Computed values

1. Rh2PbAs [Pmc21], on the lattice of Rh2GeAs: r²SCAN+SOC D(E) averaged from about 0.2 eV below to about 0.2 eV above EF 0.224 states/eV per atom
2. Cr2GaN [R-3m, No. 166]: PBEsol+DMFT largest long-lived d-shell local moment in the paramagnetic state 2.352 μ_B, largest instantaneous d-shell moment m_inst 2.904 μ_B
3. CaLaY2Te4 [Cmmm, No. 65]: DFT (PBEsol) volume per atom 30 Å^3/atom
4. CaAu2SiSe4 [I222, No. 23]: r2SCAN meta-GGA mh* (harmonic average over directions) 0.615 m_0
5. NbS [P-6m2, No. 187], +1.5% [1-100] uniaxial strain: HSE06 hybrid DFT D(E) averaged from about 0.2 eV below to about 0.2 eV above EF 0.513 states/eV per atom, average Fermi velocity 6.768 10⁵ m/s, E(ε) − E(0) 2.491 meV/atom, uniaxial stress (+ tensile, − compressive) 3.527 GPa
6. BaMnOsO6 [P312, No. 149], biaxially strained by -1.5% in the (0001) plane: r2SCAN meta-GGA volume per atom 14 Å^3/atom
7. Lu2Cu2SrPbS6 [Amm2, No. 38]: r2SCAN meta-GGA volume per atom 21 Å^3/atom
8. MgHf3N4 [I4/mmm], +1.5% uniaxial strain along [001]: PET-MAD-S 1.6 (machine-learned potential) volume per atom 11 Å^3/atom
9. Hf2AlO5 [Cmcm, No. 63]: SG4 D(E) averaged from about 0.4 eV below to about 0.4 eV above EF 0.188 states/eV per atom
10. ScBi2Te4 [R-3m]: DFT-LDA calculated band gap 0.0 eV
11. MnAgIn2Te4 [I-42m, No. 121]: DFT (PBEsol) D(E) averaged from about 0.2 eV below to about 0.2 eV above EF 0.356 states/eV per atom, spin polarization P close to the Fermi level -75.90 %, Voigt–Reuss–Hill shear modulus 10.07 GPa, Young's modulus E in the Hill approximation 27.77 GPa, elastic modulus C11 49.53 GPa, elastic modulus C12 32.42 GPa
12. CSe2 [Pbcn, No. 60]: HSE06+D3 (remark: doubtful) electron effective mass m* 1.25 m_0